Computed values

According to PET-OMat-S (machine-learned potential), hexagonal ZrNiAs (space group P63/mmc) has a volume of 16.2 A^3/atom. At the r2SCAN+rVV10 level, BeS (space group P-3m1) shows a volume of 15.8 A^3/atom. According to PBEsol, LiNa3I4 (space group I-42m) has a volume of 40.5 A^3/atom. According to PET-MAD-S 1.6 (machine-learned potential), hexagonal Ti2CdC (space group P63/mmc) has a volume of 14.8 A^3/atom.